Task: estimate the HISS result for a Si dangling bond (backed by one Ge, one O and one Si) near the interface of HfO2/SiO2 on Si0.5Ge0.5(001) strained to Si (0.4 Å into the Si0.5Ge0.5 from interface 4, the lower (001) face of Si0.5Ge0.5 against SiO2, total charge 0, reaction: Si-H → bare Si + H in a nearby bond) (remark: one path at one site in one model; the bonds that change differ from those named; the same calculation in HSE06 missed its lab check).
Answer: barrier for the forward reaction 3.12 eV, reverse barrier 1.10 eV and reaction energy 2.02 eV

Task: estimate the hybrid DFT (HSE06) result for near-interface Ge dangling bond (back bonds: 2 Ge, 1 O) in Al2O3 on Ge(001) (0.3 Å into the Ge from interface 2, the lower (001) face of Ge against Al2O3, total charge +1, reaction: Ge-H → bare Ge + H in a nearby bond) (remark: one path at one site in one model; a route with other bond changes is lower; a carrier stays in the bands, so the reacting atoms have another charge; not checked against measurements).
Answer: barrier for the forward reaction 1.85 eV and reverse barrier 0.39 eV

Q: What does hybrid DFT (HSE06) give for an N vacancy near the interface of a Si3N4 layer on the polar faces of GaN (3.4 Å into the amorphous Si3N4 from interface 1, the Ga face, (0001), of GaN against Si3N4, total charge +1, reaction: the N vacancy + H2 → 2 H on its cations) (remark: one path at one site in one model; not checked against measurements)?
A: The barrier for the forward reaction is 0.74 eV, the reverse barrier is 1.68 eV and the reaction energy is -0.94 eV.

Q: What does DFT (r2SCAN) give for a Si dangling bond (backed by two Ge and one Si) near the interface of HfO2/SiO2 on Si0.75Ge0.25(001) strained to Si (0.6 Å into the Si0.75Ge0.25 from interface 4, the lower (001) face of Si0.75Ge0.25 against SiO2, total charge 0, reaction: Si-F + H2O → Si-OH + HF) (remark: one path at one site in one model; not checked against measurements)?
A: The barrier for the forward reaction is 1.60 eV, the reverse barrier is 1.33 eV and the reaction energy is 0.27 eV.

Task: estimate the HISS result for an O vacancy near the interface of nitrided SiO2 on the polar faces of 4H-SiC (0.4 Å into the amorphous SiO2 from interface 1, the Si face, (0001), of 4H-SiC against nitrided SiO2, total charge 0, reaction: Si-Si + H2O → Si-OH + H-Si) (remark: one path at one site in one model; may include a change elsewhere in the stack; not checked against measurements).
Answer: barrier for the forward reaction 1.07 eV, reverse barrier 2.08 eV and reaction energy -1.02 eV

Q: What does RPBE give for a Si dangling bond (backed by two Si and one O) near the interface of SiO2 on Si(001) (1.2 Å into the Si from interface 1, total charge 0, reaction: Si• + NH3 → Si-NH2 + H) (remark: one path at one site in one model; the released atom ends up bonded, not free; an end point may not be fully relaxed; more than one step, with one saddle converged; not checked against measurements)?
A: The barrier for the forward reaction is 0.36 eV.

Task: estimate the RPBE result for vacant O site near the boundary between non-crystalline HfO2 and non-crystalline In2O3 (1.0 Å into the amorphous HfO2 from interface 1, total charge 0, reaction: the O vacancy + H2 → 2 H on its cations) (remark: one path at one site in one model; an end point may not be fully relaxed; may include a change elsewhere in the stack; more than one step, with one saddle converged; not checked against measurements).
Answer: barrier for the forward reaction 0.10 eV

Task: estimate the DFT (r2SCAN) result for a regular Al-O bond near the interface of Al2O3 on GaN(0001) (1.6 Å into the amorphous Al2O3 from interface 1, the Ga face, (0001), of GaN against Al2O3, total charge 0, reaction: Al-O + H2O → Al-OH + H-O) (remark: one path at one site in one model; the bonds that change differ from those named; a higher saddle may be missing; more than one step, with one saddle converged; not checked against measurements).
Answer: barrier for the forward reaction 1.09 eV and reverse barrier 0.57 eV

Q: What does RPBE give for a Si dangling bond (backed by three N) near the interface of Si3N4 on the polar faces of Al0.25Ga0.75N (1.0 Å into the amorphous Si3N4 from interface 2, the N face, (000-1), of Al0.25Ga0.75N against Si3N4, total charge 0, reaction: Si• + H2O → Si-OH + H) (remark: one path at one site in one model; the released atom ends up bonded, not free; not checked against measurements)?
A: The barrier for the forward reaction is 1.08 eV, the reverse barrier is 0.75 eV and the reaction energy is 0.32 eV.

Task: estimate the r2SCAN+rVV10 result for a regular In-O bond near the interface of amorphous HfO2 on amorphous In3GaZn2O8 (2.3 Å into the amorphous In3GaZn2O8 from interface 1, total charge 0, reaction: In-O + H2 → In-H + H-O) (remark: one path at one site in one model; the bonds that change differ from those named; not checked against measurements).
Answer: barrier for the forward reaction 1.09 eV, reverse barrier 0.41 eV and reaction energy 0.68 eV

Q: What does hybrid DFT (HSE06) give for an As_2O≡Ga• centre near the interface of Al2O3 on Ga-terminated GaAs(001) (0.8 Å into the GaAs from interface 1, the upper cation-terminated (001) face of GaAs against Al2O3, total charge -1, reaction: Ga-H + H in a bond of the channel → bare Ga + H2) (remark: one path at one site in one model; the H2 is bound to the site; an end point may not be fully relaxed; the path dips below its start; not checked against measurements)?
A: The barrier for the forward reaction is 0.99 eV and the reaction energy is 0.87 eV.

Task: estimate the DFT (r2SCAN) result for regular Zn-O bonding site near the all-amorphous interface of Al2O3 on InGaZn4O7 (0.1 Å into the amorphous InGaZn4O7 from interface 2, total charge 0, reaction: Zn-O + H2 → Zn-H + H-O) (remark: one path at one site in one model; not checked against measurements).
Answer: barrier for the forward reaction 0.91 eV, reverse barrier 0.97 eV and reaction energy -0.06 eV

Task: estimate the HISS result for vacant O site near the boundary between non-crystalline HfO2 and non-crystalline Al2O3 (0.9 Å into the amorphous HfO2 from interface 1, total charge 0, reaction: among the atoms of the O vacancy + H2, a step that breaks Hf-H, Hf-H and Al-H and forms Hf-H, Hf-H and Al-H) (remark: one path at one site in one model; a more direct path may be much lower; not checked against measurements).
Answer: barrier for the forward reaction 1.88 eV and reverse barrier 1.88 eV

Q: What does RPBE give for a Si dangling bond (backed by two Si and one Ge, a model of the Pb1 centre) near the interface of SiO2 on Si0.75Ge0.25(001) pseudomorphic to Si (1.0 Å into the Si0.75Ge0.25 from interface 1, total charge 0, reaction: Si-H + H′2 → Si-H′ + HH′) (remark: one path at one site in one model; the same calculation in HSE06 missed its lab check)?
A: The barrier for the forward reaction is 2.43 eV, the reverse barrier is 2.71 eV and the reaction energy is -0.28 eV.

Q: What does r2SCAN+rVV10 give for a regular Zn-O bond near the interface of amorphous SiO2 on amorphous InGaZnO4 (0.6 Å into the amorphous SiO2 from interface 1, total charge 0, reaction: among the atoms of Zn-O + NH3, a step that breaks In-O, In-O, Zn-O, Zn-O, Zn-O, Si-N and N-H and forms In-O, Zn-N, Zn-O, Zn-N and O-H) (remark: one path at one site in one model; a more direct path may be much lower; may include a change elsewhere in the stack; not checked against measurements)?
A: The barrier for the forward reaction is 4.04 eV and the reverse barrier is 1.74 eV.

Task: estimate the hybrid DFT (HSE06) result for a regular O atom near the interface of amorphous HfO2 on amorphous InGaZnO4 (0.0 Å into the amorphous HfO2 from interface 1, total charge +1, reaction: O-H → H on another O, sought towards the channel's middle) (remark: one path at one site in one model; may include a change elsewhere in the stack; not checked against measurements).
Answer: barrier for the forward reaction 0.37 eV, reverse barrier 0.31 eV and reaction energy 0.06 eV

Q: What does DFT (r2SCAN) give for a Si3≡Si• dangling bond near the HfSiO4/Si(001) interface (0.6 Å into the Si from interface 1, the upper (001) face of Si against HfSiO4, total charge 0, reaction: Si• + H2 → Si-H + H) (remark: one path at one site in one model; the released atom ends up bonded, not free; the same calculation in HSE06 missed its lab check)?
A: The barrier for the forward reaction is 1.04 eV.

Q: What does hybrid DFT (HSE06) give for vacant O site near the boundary between non-crystalline HfO2 and non-crystalline InGaZn4O7 (1.0 Å into the amorphous HfO2 from interface 1, total charge +2, reaction: H in the O vacancy + H on a nearby anion → the vacancy + H2) (remark: one path at one site in one model; an end point may not be fully relaxed; not checked against measurements)?
A: The barrier for the forward reaction is 0.40 eV, the reverse barrier is 0.13 eV and the reaction energy is 0.26 eV.

Q: What does DFT (r2SCAN) give for vacant O site near the boundary between non-crystalline HfO2 and non-crystalline InGa3Zn2O8 (5.8 Å into the amorphous HfO2 from interface 1, total charge +1, reaction: H in the O vacancy → the vacancy + H on a nearby anion) (remark: one path at one site in one model; may include a change elsewhere in the stack; a lower spin state wasn't relaxed; not checked against measurements)?
A: The barrier for the forward reaction is 2.57 eV.

Task: estimate the hybrid DFT (HSE06) result for a regular Ga-O bond near the interface of amorphous Al2O3 on amorphous InGaZnO4 (2.3 Å into the amorphous InGaZnO4 from interface 1, total charge 0, reaction: among the atoms of Ga-O + H2, a step that breaks Ga-O, In-O, In-O, In-O, Zn-O, Zn-O, Zn-O, O-Al and H-H and forms In-O, In-O, Zn-O, Zn-H, Zn-O, O-H and O-Al) (remark: one path at one site in one model; a more direct path may be much lower; may include a change elsewhere in the stack; not checked against measurements).
Answer: barrier for the forward reaction 0.98 eV and reverse barrier 0.45 eV

Task: estimate the HISS result for a C3≡Si• dangling bond near the Al2O3/4H-SiC(0001) interface (0.8 Å into the 4H-SiC from interface 1, the Si face, (0001), of 4H-SiC against Al2O3, total charge 0, reaction: Si• + HF → Si-F + H) (remark: one path at one site in one model; a route with other bond changes is lower; not checked against measurements).
Answer: barrier for the forward reaction 1.10 eV and reverse barrier 0.84 eV

Task: estimate the DFT (r2SCAN) result for vacant O site near the boundary between non-crystalline Al2O3 and non-crystalline In3GaZn2O8 (0.6 Å into the amorphous In3GaZn2O8 from interface 2, total charge 0, reaction: the O vacancy + H2 → 2 H on its cations) (remark: one path at one site in one model; more than one step, with one saddle converged; a lower spin state wasn't relaxed; not checked against measurements).
Answer: barrier for the forward reaction 0.45 eV

Task: estimate the DFT (r2SCAN) result for Si dangling bond back-bonded to two N and one O near the Si2N2O/Si(001) interface (3.5 Å into the amorphous Si2N2O from interface 1, total charge 0, reaction: Si-H + H′2 → Si-H′ + HH′) (remark: one path at one site in one model; not checked against measurements).
Answer: barrier for the forward reaction 1.94 eV, reverse barrier 2.55 eV and reaction energy -0.62 eV

Q: What does hybrid DFT (HSE06) give for an As DB (AsGaIn back-bonded) near Al2O3/In0.5Ga0.5As(001) with As termination (1.4 Å into the In0.5Ga0.5As from interface 2, the lower As-terminated (001) face of In0.5Ga0.5As against Al2O3, total charge 0, reaction: As-H → bare As + H on a nearby anion) (remark: one path at one site in one model; not checked against measurements)?
A: The barrier for the forward reaction is 0.63 eV, the reverse barrier is 0.17 eV and the reaction energy is 0.47 eV.